First-principles data

r2SCAN meta-GGA predicts that copper iridium fluoride (CuIrF₆) (P1̄) has a mean phonon frequency ⟨ω⟩ for Cu atoms of 201 cm⁻¹, a mean phonon frequency ⟨ω⟩ for Ir atoms of 191 cm⁻¹ and a mean phonon frequency ⟨ω⟩ for F atoms of 328 cm⁻¹.
r2SCAN+rVV10 gives TeSe₂ (R3̄m) a DOS-weighted average phonon frequency ωav of 107 cm⁻¹, a Debye temp. (from avg. phonon frequency) of 206 K, a maximum phonon gap width Δω_max of 9 cm⁻¹, a zero-point vibrational energy of 20.0 meV atom⁻¹ and a cV(298 K) of 0.255 J/g·K.